First-principles data

When the dissociative attachment of a free electron to NbBr2 (gas phase, products NbBr⁻ and Br) is calculated with CCSD(T)//ωB97X-D3(BJ) (remark: not checked against measurements; a ground state's spin is unsure), the 0 K thermochemical threshold energy is 3.26 eV. When antipolar o-ZrO2 (Pbca) with Ge substituted at 18.8% of the cation sites (zero stress, one Zr26Ge6O64 special quasirandom structure (SQS)) is calculated with DFT-PBEsol (remark: not checked against measurements), the smallest pseudocubic lattice constant is 5.005 Å, the intermediate pseudo-cubic cell parameter is 5.071 Å and the longest pseudocubic axis is 5.169 Å. When interstitial As in cubic gallium(III) arsenide (charge -1, atom: As with 2 Ga at 2.34 to 2.38 Å and 1 As at 2.37 Å, part of the defect) is calculated with DFT (r2SCAN), the ground-state q_Bader(As) is -0.49 e and the Δq_Bader(As) relative to the pristine bulk is 0.18 e. When a vacancy of C next to a vacancy of Si in 4H-SiC (space group P63mc) (4H polytype, charge -3, spin 1/2, on the hexagonal site of C and the quasi-cubic site of Si, about Cs symmetry, nucleus: Si with 4 C at 1.87 to 1.90 Å, 6.2 Å from the atom with the most spin, mean of 2 alike) is calculated with hybrid DFT (HSE06), the ∫(ρ↑ − ρ↓) dV over the atom's Voronoi cell is 0.010 electrons, the site-projected net spin of s character (PAW sphere) is 0.002 electrons, the Np↑ − Np↓ in the atom's PAW sphere is 0.003 electrons and the atomic d spin population ρd (PAW sphere) is 0.001 electrons. We ran RPBE//rev-vdW-DF2 on CH3N(C)CH2CH2N(C)CH3* dissociation to CH3N(C)CH2CH2N(C)CH2* + H* on the CoAl(110) surface exposing both Al and Co (remark: not checked against measurements) and found that its reaction energy for separately adsorbed reactants and products is 0.57 eV. When wurtzite Al0.67Sc0.33N containing 8.33 at.% lanthanum relative to total cations (fully relaxed, single Al28Sc16La4N48 SQS, single domain) is calculated with DFT-PBEsol (remark: not checked against measurements), the piezoelectric modulus e33 is 2.55 C m⁻², the piezoelectric modulus e31 is -0.65 C m⁻², the piezoelectric modulus e15 is -0.44 C m⁻² and the e31,f is -2.23 C m⁻². When the reaction O-Sn(NMe2)3* + H2O → O-Sn(NMe2)2(OH)* + HNMe2 (co-reactant's ligand exchange; following O-H* + Sn(NMe2)4 → O-Sn(NMe2)3* + HNMe2; the grafted Sn is bonded to one O of the surface) on hydroxylated cubic bixbyite In2O3(111) with 3.4 bridging OH groups per nm² (A = 1.78 nm² per surface cell) is calculated with r²SCAN+rVV10, the zero-point correction to E_ads before reaction is 0.09 eV and the ΔE_ZPE of the overall reaction, from separated reactants to separated products is 0.12 eV. When the Σ5 (670)_1/(9-20)_2 ATGB (rotation axis [001]) in FCC Ir is calculated with DFT-PBEsol (remark: not checked against measurements), the separation energy is 5.12 J/m². When interstitial H in A-lanthana (overall spin moment 1 μB when the defect charge is 0, 0 μB when it is -1, metastable arrangement when it is 0) is calculated with hybrid DFT (HSE06) (remark: one charge is never the lowest (negative U); such barriers missed their lab check, and real ones can be far lower), the electron capture barrier Eb (classical, CCD, initial charge state q = 0) is 0.94 eV and the nonradiative electron capture barrier in the Marcus approximation, charge state 0 before capture is 1.11 eV. We ran HSE06 on r²SCAN geometries on an O atom (bonded to 1 Ga and 3 Zn; 2.78 Å from the defect) at interstitial H (charge -1; as H on metal; nearest metals Zn at 1.7 Å, In at 2.0 Å, In at 2.6 Å, Zn at 3.0 Å and Ga at 3.1 Å) in amorphous 1:2:1 indium-gallium-zinc oxide (remark: such values missed their lab check; a learned potential made the glass; usually not the lowest form at this charge; the sign means little, as η is near 1) and found that its ¹⁷O quadrupole coupling C_Q (eQV_zz/h) is 1.93 MHz. We ran rev-vdW-DF2 on the reaction Ni(CH2CHCH)(Cp)* → Ni(Cp)* + CH2CHCH* on Si-terminated NiSi2(111) (remark: this method puts whole depositions too far uphill) and found that its reaction energy for separately adsorbed reactants and products is -0.59 eV. When H3PO4 + Si(OH)2(OSiH3)2 → H2O + Si(OH)(OSiH3)2(OP(O)(OH)2) in aqueous solution (in pure water, 1 M undissociated molecules, continuum solvation only) is calculated with ωB97M-V/SMD//B3LYP-D4 (remark: checked against only a few measurements), the free-energy change ΔG from reactants to products at 25 °C is 4.1 kJ mol⁻¹ and the reaction electronic energy is -19.6 kJ mol⁻¹. When interstitial F in amorphous In-Ga-Zn oxide (In:Ga:Zn = 10:1:1) (charge -1, as a fluoride ion, with F bonded to In at 2.26 Å, In at 2.31 Å) is calculated with DFT (r2SCAN) (remark: a learned potential made the glass), the highest harmonic wavenumber of the defect with the host atoms frozen is 270 cm-1 and the AIM charge q(F) of that atom is -0.82 e. We ran optB88-vdW on rev-vdW-DF2 geometries on an ordered monolayer of the thiol C8H18S (R-SH → RS* + ½ H2, R = octyl) on bare Cu(100) (4.51 molecules per nm², 2 per cell) (remark: not checked against measurements; without the metal adatoms that real thiolates bind) and found that its SAM formation energy per molecule vs the unfunctionalized surface and gas-phase precursor (negative if exothermic) is -2.22 eV. When interstitially incorporated C close to where the SiO2 film meets the 4H-SiC(1-100) substrate (3.9 Å into the 4H-SiC from interface 1, bonded to 1 C + 2 Si at charge +2, bonded to 1 C + 3 Si at charge -2) is calculated with hybrid DFT (HSE06) (remark: one site in one model), the total spin magnetization in charge state -2 is 0.00 Bohr magnetons, the shortest bond distance from the C atom, to a neighboring C, charge state -2 is 1.478 Å and the intrinsic atomic orbital charge, C atom, q = -2 is -0.88 e. When the dissociation step *CH3NH2 → *CH3 + *NH2 on the (110) facet of CoSi2 terminated by both Co and Si is calculated with harmonic transition-state theory on RPBE//rev-vdW-DF2, the log₁₀ of the forward rate constant kf (s⁻¹) at 200 °C is -8.3, the log₁₀ of the forward rate constant kf (s⁻¹) at 300 °C is -4.6, the log₁₀ of the forward rate constant kf (s⁻¹) at 400 °C is -1.9, the log10 kb (s⁻¹ per site, unit coverages) at 300 °C is -9.9 and the log10 of the fraction of gas-phase collisions with the surface that lead to reaction at 300 °C is -16.4.